r²SCAN+rVV10 gives the (001) surface of Hg2Cd2ZnTe5 in I-4m2 an electron affinity χ from a semilocal functional of 4.36 eV and an ionization potential (semilocal DFT) of 4.92 eV. RPBE predicts that a (10-13)-oriented surface of trigonal GaCo3Fe2 in #164 has a surface energy per unit area of 2.0 J m-2. G0W0 with spin-orbit coupling gives Ag2MgSiTe4 in I-42m a calculated band gap of 1.4 eV. Experiment gives BiMnO3 (perovskite) a density of 8.43 g/cm³ (from unit-cell volume). r²SCAN+rVV10 predicts that BiMnO3 in C2/c has a crystal density of 8.62 g/cm3, an energy above the lowest-energy combination of other phases of 24 meV per atom and an atomisation energy per atom of 4.66 eV per atom. the Wannier-Mott model (on r²SCAN's masses and permittivity) gives rhombohedral Sn3SrSe4 in #166 (remark: by the Wannier-Mott model) a calculated exciton binding energy Eb accounted for in the optical band gap of 0.00 eV. r²SCAN gives AlB2-type ScB2 in #191 an elongation of the Wulff shape of 1.02, an ECS flatness of 1, a Wulff-shape surface energy Σγ_hkl A_hkl/ΣA_hkl of 2.53 J m-2, an E_form (5 nm NP) of -0.696 eV per atom, a sphericity of the equilibrium crystal shape of 0.92 and an area fraction of {0001} facets in the Wulff shape of 0.2 %. r²SCAN predicts that monoclinic ReTa17Li18O36 in #8 has a bulk modulus K of 172 GPa. r²SCAN+rVV10 predicts that triclinic SnIn2Br6 in #2 has a crystal density of 4.26 g/cm3, an energy above the lowest-energy combination of other phases of 65 meV per atom and an atomisation energy per atom of 2.79 eV per atom. the study of a defect (r²SCAN, against HSE06's band edges) gives interstitial Li in Ba3Sc4O9 in R-3m a defect formation energy for a midgap Fermi level, minimized over the allowed atomic chemical potentials of 0.43 eV and a formation energy of the interstitial with the Fermi level at midgap, referenced to the pure element of 0.13 eV. r²SCAN predicts that a (001)-oriented surface of tetragonal CaB2C2 in #140 has a surface energy per unit area of 1.4 J m-2. GGA-PBEsol predicts that Hf4CoAg in P4/mmm has a formation energy per atom of -0.2 eV per atom. r²SCAN+rVV10 predicts that triclinic MnZn3Hg8Se12 in #1 has a V/N of 27 A^3/atom.